We ran DFT-HSE06 on Ba$_{2}$SeH$_{2}$ (#139) and found that its isotropic shear modulus μ (Hill approximation) is 17.38 GPa, its Hill Young's modulus E$_{H}$ is 44.88 GPa, its elastic tensor component C$_{11}$ is 79.85 GPa, its elastic tensor component C$_{12}$ is 11.22 GPa, its elastic tensor component C$_{13}$ is 19.19 GPa and its elastic tensor component C$_{33}$ is 63.46 GPa.
When Zn$_{3}$CdHgSeTe$_{4}$ (#6) is calculated with PET-OMat-S (machine-learned potential), the isotropic shear modulus μ (Hill approximation) is 17.87 GPa, the Hill Young's modulus E$_{H}$ is 46.61 GPa, the highest Gamma-point phonon wavenumber of the calculated cell is 199.1 cm-1, the excess enthalpy over a mechanical mixture of R3m Cd$_{4}$HgSeTe$_{4}$ and R3m Zn$_{4}$HgSeTe$_{4}$ is 11.66 meV/atom, the isotropic Poisson ratio (VRH) is 0.304 and the polycrystalline longitudinal sound velocity is 3.287 km/s.
When ScInAl$_{2}$N$_{4}$ (#166) is calculated with DFT-PBEsol, the isotropic shear modulus μ (Hill approximation) is 145.9 GPa, the Hill Young's modulus E$_{H}$ is 359.4 GPa, the elastic tensor component C$_{11}$ is 437.8 GPa and the elastic tensor component C$_{12}$ is 132.6 GPa.
We ran MACE-MPA-0 (machine-learned potential) on Mg$_{4}$NiPtS$_{8}$ (#12) and found that its isotropic shear modulus μ (Hill approximation) is 14.05 GPa, its Hill Young's modulus E$_{H}$ is 38.94 GPa, its highest Gamma-point phonon wavenumber of the calculated cell is 379.9 cm-1, its excess enthalpy over a mechanical mixture of Imma Mg$_{2}$NiS$_{4}$ and Imma Mg$_{2}$PtS$_{4}$ is -0.324 meV/atom, its isotropic Poisson ratio (VRH) is 0.385 and its polycrystalline longitudinal sound velocity is 4.602 km/s.
When Sr$_{3}$V$_{2}$O$_{5}$H$_{2}$ (#71) is calculated with PET-OMat-S (machine-learned potential) (remark: not the ground state), the isotropic shear modulus μ (Hill approximation) is 66.98 GPa, the Hill Young's modulus E$_{H}$ is 167.6 GPa and the isotropic Poisson ratio (VRH) is 0.251.
When W$_{2}$OsTe$_{4}$ (#2) is calculated with PET-OMAD-S (machine-learned potential), the isotropic shear modulus μ (Hill approximation) is 24.21 GPa, the Hill Young's modulus E$_{H}$ is 61.67 GPa, the highest Gamma-point phonon wavenumber of the calculated cell is 226.2 cm-1, the isotropic Poisson ratio (VRH) is 0.274, the polycrystalline longitudinal sound velocity is 2.764 km/s and the transverse sound velocity v$_{t}$ of the polycrystalline aggregate is 1.543 km/s.
When FePd$_{6}$Cu$_{2}$ (#69) is calculated with EAM (force field), the isotropic shear modulus μ (Hill approximation) is 49.20 GPa, the Hill Young's modulus E$_{H}$ is 134.7 GPa, the isotropic Poisson ratio (VRH) is 0.369, the polycrystalline longitudinal sound velocity is 4.660 km/s, the transverse sound velocity v$_{t}$ of the polycrystalline aggregate is 2.122 km/s and the Debye temperature from elastic constants is 296.4 K.
We ran PET-OMat-S (machine-learned potential) on LaEu$_{2}$Al$_{6}$Ge$_{6}$ (#162) and found that its isotropic shear modulus μ (Hill approximation) is 30.60 GPa, its Hill Young's modulus E$_{H}$ is 78.43 GPa, its highest Gamma-point phonon wavenumber of the calculated cell is 282.3 cm-1, its excess enthalpy over a mechanical mixture of P-3m1 EuAl$_{2}$Ge$_{2}$ and P-3m1 LaAl$_{2}$Ge$_{2}$ is 2.231 meV/atom, its isotropic Poisson ratio (VRH) is 0.281 and its polycrystalline longitudinal sound velocity is 4.436 km/s.
We ran DFT-r2SCAN on NaLiInGaS$_{4}$ (#82) and found that its isotropic shear modulus μ (Hill approximation) is 14.18 GPa, its Hill Young's modulus E$_{H}$ is 38.17 GPa, its elastic tensor component C$_{11}$ is 58.61 GPa, its elastic tensor component C$_{12}$ is 28.77 GPa, its elastic tensor component C$_{13}$ is 37.67 GPa and its elastic tensor component C$_{33}$ is 47.17 GPa.
We ran MACE-MPA-0 (machine-learned potential) on AlTa$_{2}$W$_{5}$ (#6) and found that its isotropic shear modulus μ (Hill approximation) is 92.45 GPa, its Hill Young's modulus E$_{H}$ is 249.3 GPa, its isotropic Poisson ratio (VRH) is 0.348, its polycrystalline longitudinal sound velocity is 4.887 km/s, its transverse sound velocity v$_{t}$ of the polycrystalline aggregate is 2.358 km/s and its Debye temperature from elastic constants is 311.0 K.
We ran PET-MAD-S 1.6 (machine-learned potential) on SrCa$_{2}$Au$_{3}$ (#123) and found that its isotropic shear modulus μ (Hill approximation) is 22.28 GPa, its Hill Young's modulus E$_{H}$ is 58.07 GPa, its elastic tensor component C$_{11}$ is 76.73 GPa, its elastic tensor component C$_{12}$ is 35.45 GPa, its elastic tensor component C$_{13}$ is 34.98 GPa and its elastic tensor component C$_{33}$ is 77.77 GPa.
We ran PET-OMAD-S (machine-learned potential) on La$_{8}$Al$_{2}$Ge (#12) and found that its isotropic shear modulus μ (Hill approximation) is 14.94 GPa, its Hill Young's modulus E$_{H}$ is 39.92 GPa, its isotropic Poisson ratio (VRH) is 0.336, its polycrystalline longitudinal sound velocity is 3.063 km/s, its transverse sound velocity v$_{t}$ of the polycrystalline aggregate is 1.522 km/s and its Debye temperature from elastic constants is 165.6 K.
When ScZr2Zn5 (I4/mmm) is calculated with PET-MAD-S 1.6 (machine-learned potential), the isotropic shear modulus μ (Hill approximation) is 32.64 GPa, the Hill Young's modulus E$_{H}$ is 86.67 GPa, the elastic tensor component C$_{11}$ is 125.3 GPa, the elastic tensor component C$_{12}$ is 52.34 GPa, the elastic tensor component C$_{13}$ is 73.04 GPa and the elastic tensor component C$_{33}$ is 106.0 GPa.
When InGa$_{4}$AsSb$_{4}$ (#44) is calculated with DFT-PBEsol, the isotropic shear modulus μ (Hill approximation) is 29.78 GPa, the Hill Young's modulus E$_{H}$ is 75.00 GPa, the isotropic Poisson ratio (VRH) is 0.259, the Vickers hardness H$_{V}$ from an empirical formula is 4.497 GPa, the polycrystalline longitudinal sound velocity is 4.050 km/s and the transverse sound velocity v$_{t}$ of the polycrystalline aggregate is 2.310 km/s.
When Ag2In2SeTe3 (C2) is calculated with DFT-PBEsol, the isotropic shear modulus μ (Hill approximation) is 14.37 GPa, the Hill Young's modulus E$_{H}$ is 39.09 GPa, the highest Gamma-point phonon wavenumber of the calculated cell is 188.7 cm-1, the isotropic Poisson ratio (VRH) is 0.360, the polycrystalline longitudinal sound velocity is 3.314 km/s and the transverse sound velocity v$_{t}$ of the polycrystalline aggregate is 1.551 km/s.
When MgRh$_{5}$Zn$_{4}$ (#123) is calculated with PET-OMAD-S (machine-learned potential), the isotropic shear modulus μ (Hill approximation) is 77.52 GPa, the Hill Young's modulus E$_{H}$ is 201.9 GPa, the elastic tensor component C$_{11}$ is 235.5 GPa, the elastic tensor component C$_{12}$ is 139.1 GPa, the elastic tensor component C$_{13}$ is 138.0 GPa and the elastic tensor component C$_{33}$ is 229.5 GPa.